GGA-PBE gives LaY4As5 (R-3m) a density of 5.619 g/cm³, a mean distance to the nearest neighbour of 2.940 Å, a lattice constant a of 4.172 Å, a lattice constant c of 51.12 Å and a mean distance from the As site to its 6 nearest neighbours of 2.951 Å.